Calculated properties

Compound; Symmetry; Method; Result; expt.
Rh₂CaO₄; Cmcm; PBEsol; "volumetric mass density 6.81 g/cc; formation energy ΔE_cp relative to the most competing phases 118 meV atom⁻¹"; -
PdCuSi₂O₆; Pmna; r²SCAN+U+rVV10; "volumetric mass density 4.58 g/cc; formation energy ΔE_cp relative to the most competing phases 133 meV atom⁻¹"; -
Pd₄IrCo₂; Amm2; r2SCAN; "volumetric mass density 12.61 g/cc; formation energy ΔE_cp relative to the most competing phases 98 meV atom⁻¹; cohesive energy per atom 4.63 eV per atom; total DOS at the Fermi energy 0.74 per eV per atom"; -
SnNi₆Sb; Pmm2; r2SCAN; "volumetric mass density 9.82 g/cc; formation energy ΔE_cp relative to the most competing phases 17 meV atom⁻¹; cohesive energy per atom 4.33 eV per atom; total DOS at the Fermi energy 0.63 per eV per atom"; -
NH4GeCl3; Pna21; r²SCAN+rVV10; "volumetric mass density 2.21 g/cc; formation energy ΔE_cp relative to the most competing phases -5 meV atom⁻¹; cohesive energy per atom 3.26 eV per atom"; -
Sn₄Ga₈Be₄As₁₆H; P2; r2SCAN; "volumetric mass density 5.18 g/cc; cohesive energy per atom 3.29 eV per atom; total DOS at the Fermi energy 0.045 per eV per atom"; -
CsLaTe2; C2/m; r²SCAN+rVV10; "volumetric mass density 5.14 g/cc; formation energy ΔE_cp relative to the most competing phases 48 meV atom⁻¹; cohesive energy per atom 4.21 eV per atom"; -
W₈C₇; P6̄m2; r2SCAN; "volumetric mass density 15.60 g/cc; formation energy ΔE_cp relative to the most competing phases 173 meV atom⁻¹; cohesive energy per atom 7.80 eV per atom; total DOS at the Fermi energy 0.24 per eV per atom"; -
hafnium oxide; Pa3̄; r2SCAN; "volumetric mass density 10.18 g/cc; formation energy ΔE_cp relative to the most competing phases 151 meV atom⁻¹; cohesive energy per atom 7.67 eV per atom"; HfO2 (phase not stated): density = 10.108 g/cm³ (X-ray diffraction), cohesive energy = 7.98 eV per atom (atomization enthalpy at 298 K, from measured heats, thermochemical cycle)
V₈Bi₇SrO₃₂; P1; r2SCAN; volumetric mass density 6.38 g/cc; -
PbSiO₄; I4₁/amd; r2SCAN; "volumetric mass density 7.13 g/cc; formation energy ΔE_cp relative to the most competing phases 131 meV atom⁻¹; cohesive energy per atom 5.00 eV per atom"; -
MoAu₂O₄; P4₂/mcm; r2SCAN; "volumetric mass density 8.16 g/cc; formation energy ΔE_cp relative to the most competing phases 134 meV atom⁻¹; cohesive energy per atom 4.49 eV per atom"; -
L1₁-ordered CuPt; -; r2SCAN; "volumetric mass density 15.79 g/cc; formation energy ΔE_cp relative to the most competing phases -25 meV atom⁻¹; cohesive energy per atom 4.96 eV per atom; total DOS at the Fermi energy 0.38 per eV per atom"; CuPt (rhombohedral mineral, R-3m): density = 15.63 g/cm³ (calculated from X-ray cell)
V₅CuBiAg₅Cs₁₂Te₂₄; P1; r²SCAN+rVV10; "volumetric mass density 5.10 g/cc; formation energy ΔE_cp relative to the most competing phases 40 meV atom⁻¹; cohesive energy per atom 3.15 eV per atom"; -
Sc6PtCu26Al3; P-4m2; r2SCAN; "volumetric mass density 7.54 g/cc; formation energy ΔE_cp relative to the most competing phases 5 meV atom⁻¹; cohesive energy per atom 4.23 eV per atom; total DOS at the Fermi energy 0.50 per eV per atom"; -
BaZn(PO4)F; P21/c; PBEsol; "volumetric mass density 4.44 g/cc; formation energy ΔE_cp relative to the most competing phases 30 meV atom⁻¹"; -
GaVP₄O₁₄; P1̄; r²SCAN+rVV10; "volumetric mass density 3.19 g/cc; formation energy ΔE_cp relative to the most competing phases 31 meV atom⁻¹; cohesive energy per atom 5.43 eV per atom"; -
PdHf₃Sb₇; Pmm2; r2SCAN; "volumetric mass density 9.43 g/cc; formation energy ΔE_cp relative to the most competing phases 95 meV atom⁻¹; cohesive energy per atom 4.11 eV per atom; total DOS at the Fermi energy 0.37 per eV per atom"; -
Ta₂Zr; I4/mmm; PBEsol; "volumetric mass density 13.10 g/cc; formation energy ΔE_cp relative to the most competing phases 46 meV atom⁻¹; total DOS at the Fermi energy 1.37 per eV per atom"; -
Ni₂CsGe₂; I4/mmm; r2SCAN; "volumetric mass density 5.72 g/cc; cohesive energy per atom 3.71 eV per atom; total DOS at the Fermi energy 0.53 per eV per atom"; -
TaBe₃N₃; P6₃/mmc; r2SCAN; "volumetric mass density 7.48 g/cc; formation energy ΔE_cp relative to the most competing phases 36 meV atom⁻¹; cohesive energy per atom 6.04 eV per atom"; -
Ag₂CuPt₃; R3̄m; r2SCAN; "volumetric mass density 15.70 g/cc; formation energy ΔE_cp relative to the most competing phases 7 meV atom⁻¹; cohesive energy per atom 4.55 eV per atom; total DOS at the Fermi energy 0.39 per eV per atom"; -
W₂Ti₂₁O₄₈; Pmm2; r²SCAN+U; "volumetric mass density 4.71 g/cc; formation energy ΔE_cp relative to the most competing phases 34 meV atom⁻¹"; -
Ta₂Ru₂LaBa₃O₁₂; Pn3̄m; r2SCAN; "volumetric mass density 8.21 g/cc; formation energy ΔE_cp relative to the most competing phases 63 meV atom⁻¹; cohesive energy per atom 6.43 eV per atom; total DOS at the Fermi energy 0.29 per eV per atom"; -